Simulation summary

* 3R-molybdenum(IV) sulfide, Al interstitial: HSE06 distance from the Al atom to its nearest neighbour, S (charge +3) 2.38 Å